Calculations on a copper dopant on a niobium site in zeta-Nb₂O₅ with r²SCAN yield a Bader charge of the Cu atom (defect charge +1) of 1.36 e, a Bader charge of the Cu atom (defect charge -2) of 1.56 e, a Bader charge of the Cu atom (defect charge -3) of 1.36 e and a Bader charge of the Cu atom (defect charge -4) of 1.08 e.
Calculations on copper in an interstitial position in Bi₃SbTe₆ (No. 166) (atomically ordered alloy) with r2SCAN+rVV10 yield a Bader charge of the Cu atom (defect charge +1) of 0.19 e.
Calculations on a copper dopant on a gallium site in luzonite Ga₀.₇₅Al₀.₂₅As (No. 215) (atomically ordered alloy) with r²SCAN yield a Bader charge of the Cu atom (defect charge -2) of 0.20 e.